First-principles data

Mg2Cu3Si in P63/mmc | HSE06 | calculated energy gap 0.00 eV